Simulation summary

1. GaN (P63mc) with Zn on 2.78% of the Ga sites (1.2×10²¹ cm⁻³), periodic array of neutral dopants, at the undoped r2SCAN lattice, no spin-orbit coupling: HSE06 on r2SCAN geometries (remark: not checked against measurements; unreliable, as the coarse k-mesh may polarize the carriers falsely; its carriers are neither clearly free nor bound) conduction-band-edge spin splitting ΔEc (minority − majority) 0.014 eV